DFT results

FeMnNi3Pd3 in P-4m2, no. 115; PBEsol; a: 3.679 Å; c-axis lattice parameter: 7.404 Å; crystal density: 10.04 g/cm3; average nearest-neighbor distance: 2.547 Å
AlInO5Zn2 in P6_3/mmc, no. 194; r²SCAN; electron band mass: 0.28 m_0